Relaxed structures from a DFT study of these cases:
- solid W(iPr-amd)(C5Me5)(C3H9NSi) (C3H9NSi has SMILES C[Si](C)(C)[N-2]); molecular crystal
- gaseous W(iPr-amd)(C5Me5)(C3H9NSi) (C3H9NSi has SMILES C[Si](C)(C)[N-2])

They can include metastable forms, forms that only their symmetry keeps from distorting, and reference structures, such as a clean host or a free molecule. Many lattices were held, and may come from another functional.

The crystal (WSiC21H41N3), relaxed in rev-vdW-DF2 with the lattice free:
{"group": "P2_1/c", "cell": {"a": 17.303, "b": 17.109, "c": 17.821, "beta": 115.55}, "sites": [["C", "4e", 0.0041, 0.2125, 0.1979], ["C", "4e", 0.0079, 0.2057, 0.3304], ["C", "4e", 0.0176, 0.6788, 0.1034], ["C", "4e", 0.0302, 0.7165, 0.3949], ["C", "4e", 0.0464, 0.5634, 0.7795], ["C", "4e", 0.0468, 0.7067, 0.2584], ["C", "4e", 0.0566, 0.523, 0.6141], ["C", "4e", 0.0573, 0.0548, 0.6608], ["C", "4e", 0.0823, 0.0166, 0.3072], ["C", "4e", 0.0936, 0.2161, 0.2562], ["C", "4e", 0.0949, 0.1111, 0.6192], ["C", "4e", 0.096, 0.2066, 0.3388], ["C", "4e", 0.1111, 0.5807, 0.6822], ["C", "4e", 0.1274, 0.0033, 0.7248], ["C", "4e", 0.1385, 0.6484, 0.6435], ["C", "4e", 0.1428, 0.706, 0.2982], ["C", "4e", 0.1684, 0.2028, 0.2365], ["C", "4e", 0.1684, 0.5835, 0.026], ["C", "4e", 0.1744, 0.1894, 0.4171], ["C", "4e", 0.2015, 0.5238, 0.4714], ["C", "4e", 0.2083, 0.1264, 0.0714], ["C", "4e", 0.2744, 0.7351, 0.0507], ["C", "4e", 0.2782, 0.6068, 0.9319], ["C", "4e", 0.3217, 0.111, 0.98], ["C", "4e", 0.3252, 0.1022, 0.5781], ["C", "4e", 0.339, 0.1071, 0.7625], ["C", "4e", 0.3563, 0.5765, 0.7144], ["C", "4e", 0.3627, 0.085, 0.3449], ["C", "4e", 0.365, 0.6997, 0.2982], ["C", "4e", 0.387, 0.5748, 0.3786], ["C", "4e", 0.4026, 0.1456, 0.3095], ["C", "4e", 0.404, 0.0845, 0.6557], ["C", "4e", 0.4094, 0.0824, 0.74], ["C", "4e", 0.4309, 0.6385, 0.3511], ["C", "4e", 0.4342, 0.2254, 0.1774], ["C", "4e", 0.4521, 0.5795, 0.7512], ["C", "4e", 0.4621, 0.5809, 0.6112], ["C", "4e", 0.4629, 0.1997, 0.3789], ["C", "4e", 0.4676, 0.146, 0.2114], ["C", "4e", 0.4863, 0.5967, 0.9089], ["C", "4e", 0.4905, 0.0779, 0.6609], ["C", "4e", 0.4999, 0.082, 0.7956], ["H", "4e", 0.0028, 0.0524, 0.9288], ["H", "4e", 0.0096, 0.6148, 0.0937], ["H", "4e", 0.0107, 0.0168, 0.6117], ["H", "4e", 0.0214, 0.2124, 0.0848], ["H", "4e", 0.0217, 0.2069, 0.4567], ["H", "4e", 0.0382, 0.0624, 0.2686], ["H", "4e", 0.0388, 0.0291, 0.1396], ["H", "4e", 0.0446, 0.1479, 0.5734], ["H", "4e", 0.0655, 0.7287, 0.9203], ["H", "4e", 0.0751, 0.6679, 0.4243], ["H", "4e", 0.0813, 0.6793, 0.5989], ["H", "4e", 0.0849, 0.6924, 0.1192], ["H", "4e", 0.0916, 0.5033, 0.5785], ["H", "4e", 0.0923, 0.0267, 0.3717], ["H", "4e", 0.1003, 0.5403, 0.2522], ["H", "4e", 0.1124, 0.6092, 0.974], ["H", "4e", 0.1265, 0.0785, 0.5869], ["H", "4e", 0.1388, 0.5411, 0.4683], ["H", "4e", 0.1424, 0.1493, 0.6663], ["H", "4e", 0.1438, 0.0241, 0.3037], ["H", "4e", 0.1445, 0.1172, 0.0696], ["H", "4e", 0.1585, 0.2289, 0.1767], ["H", "4e", 0.1613, 0.5932, 0.0839], ["H", "4e", 0.1633, 0.5281, 0.1958], ["H", "4e", 0.166, 0.2076, 0.4724], ["H", "4e", 0.1672, 0.5198, 0.0157], ["H", "4e", 0.1679, 0.6712, 0.3559], ["H", "4e", 0.1681, 0.6804, 0.2566], ["H", "4e", 0.1696, 0.7346, 0.8146], ["H", "4e", 0.1698, 0.5505, 0.7267], ["H", "4e", 0.1723, 0.0403, 0.7754], ["H", "4e", 0.1744, 0.6262, 0.6099], ["H", "4e", 0.1792, 0.6904, 0.6909], ["H", "4e", 0.1802, 0.1396, 0.2327], ["H", "4e", 0.1894, 0.1263, 0.4235], ["H", "4e", 0.2056, 0.5465, 0.4152], ["H", "4e", 0.2174, 0.6223, 0.8785], ["H", "4e", 0.2201, 0.19, 0.0754], ["H", "4e", 0.2234, 0.7343, 0.4982], ["H", "4e", 0.2274, 0.2283, 0.2847], ["H", "4e", 0.2309, 0.2203, 0.4187], ["H", "4e", 0.2521, 0.5523, 0.526], ["H", "4e", 0.2564, 0.0995, 0.1289], ["H", "4e", 0.2669, 0.7488, 0.1076], ["H", "4e", 0.2669, 0.0829, 0.5831], ["H", "4e", 0.2766, 0.0842, 0.7183], ["H", "4e", 0.2913, 0.5445, 0.9262], ["H", "4e", 0.3159, 0.0482, 0.2955], ["H", "4e", 0.3165, 0.6713, 0.2421], ["H", "4e", 0.3187, 0.1656, 0.5647], ["H", "4e", 0.3265, 0.0726, 0.5237], ["H", "4e", 0.3275, 0.1744, 0.9721], ["H", "4e", 0.3285, 0.622, 0.6662], ["H", "4e", 0.3298, 0.6415, 0.9275], ["H", "4e", 0.3298, 0.1142, 0.3781], ["H", "4e", 0.3311, 0.5197, 0.6845], ["H", "4e", 0.3318, 0.0806, 0.9306], ["H", "4e", 0.3325, 0.5867, 0.7617], ["H", "4e", 0.3326, 0.7258, 0.3337], ["H", "4e", 0.3335, 0.1717, 0.7628], ["H", "4e", 0.3366, 0.7413, 0.5581], ["H", "4e", 0.3389, 0.5448, 0.3236], ["H", "4e", 0.3499, 0.0865, 0.8247], ["H", "4e", 0.3503, 0.1813, 0.2636], ["H", "4e", 0.3545, 0.6009, 0.4139], ["H", "4e", 0.367, 0.2314, 0.1669], ["H", "4e", 0.3736, 0.0934, 0.0403], ["H", "4e", 0.3947, 0.7473, 0.2782], ["H", "4e", 0.4061, 0.62, 0.5844], ["H", "4e", 0.4133, 0.0471, 0.3889], ["H", "4e", 0.4227, 0.5742, 0.8974], ["H", "4e", 0.428, 0.2291, 0.4102], ["H", "4e", 0.4333, 0.5313, 0.4185], ["H", "4e", 0.4382, 0.2357, 0.1184], ["H", "4e", 0.44, 0.522, 0.5858], ["H", "4e", 0.4673, 0.0719, 0.5318], ["H", "4e", 0.471, 0.2281, 0.7211], ["H", "4e", 0.4789, 0.6674, 0.4079], ["H", "4e", 0.4843, 0.6651, 0.0748], ["H", "4e", 0.485, 0.6608, 0.9179], ["H", "4e", 0.4909, 0.2451, 0.3544], ["H", "4e", 0.4914, 0.1003, 0.9119], ["N", "4e", 0.0113, 0.0984, 0.6999], ["N", "4e", 0.0642, 0.6097, 0.7283], ["N", "4e", 0.1321, 0.1261, 0.8888], ["N", "4e", 0.3571, 0.5839, 0.1151], ["N", "4e", 0.4478, 0.1072, 0.2663], ["N", "4e", 0.4762, 0.6044, 0.3057], ["Si", "4e", 0.2138, 0.0857, 0.9757], ["Si", "4e", 0.2716, 0.6264, 0.033], ["W", "4e", 0.0506, 0.1763, 0.804], ["W", "4e", 0.4416, 0.5333, 0.1966]]}

A free molecule (21 C, 41 H, 3 N, 1 Si and 1 W atoms), relaxed in rev-vdW-DF2:
67
pbc="F F F"
H 1.878 -3.475 -1.695
H 3.471 -3.315 -0.905
H 2.662 -1.874 -1.576
H 2.918 -0.756 0.731
H 3.703 -2.248 1.346
H 2.28 -1.564 2.181
H -3.33 0.791 0.641
H -4.486 0.001 1.751
H -4.074 -0.771 0.195
H -1.2 -0.585 3.442
H -2.832 0.116 3.621
H -1.627 0.892 2.545
H -1.389 -3.07 2.673
H 0.309 -2.613 2.948
H -0.075 -3.973 1.875
H 1.464 2.796 -1.799
H -0.123 3.399 -1.285
H 0.272 3.307 -3.02
H 2.372 -0.74 -3.306
H 2.631 0.883 -2.641
H 1.867 0.685 -4.236
H -2.912 2.496 -2.701
H -3.603 1.534 -1.377
H -2.428 2.813 -1.019
H -0.438 -2.962 -2.511
H -0.82 -2.397 -4.15
H 0.858 -2.352 -3.565
H -3.104 -1.572 -3.376
H -3.816 -0.563 -2.099
H -2.874 -2.011 -1.671
H 1.652 -3.553 0.771
H -2.897 -1.868 2.084
H 0.729 1.078 3.974
H 2.164 2.092 4.265
H 2.34 0.513 3.462
H 0.234 4.277 1.127
H 0.83 4.472 2.796
H -0.62 3.486 2.473
H 3.767 1.841 1.025
H 3.661 3.407 1.87
H 3.022 3.239 0.215
N 0.68 1.131 0.781
N 0.523 -1.92 0.105
N -1.437 -1.161 0.757
C 2.496 -2.828 -1.056
C 2.738 -1.739 1.195
C -3.674 -0.179 1.03
C -2.015 -0.073 2.907
C -0.408 -2.975 2.194
C 0.392 2.795 -2.047
C 1.929 0.261 -3.215
C -2.68 2.014 -1.732
C -0.188 -2.2 -3.268
C -2.933 -1.158 -2.369
C 1.824 -2.572 0.288
C -2.517 -0.896 1.714
C 1.692 1.399 3.548
C 0.376 3.758 2.089
C 3.131 2.726 1.183
C -0.456 -2.039 1.015
C -0.156 1.399 -2.099
C 0.572 0.221 -2.576
C -1.557 1.031 -1.886
C -0.424 -0.812 -2.757
C -1.682 -0.334 -2.348
Si 1.452 2.228 1.873
W -0.113 0.068 -0.404
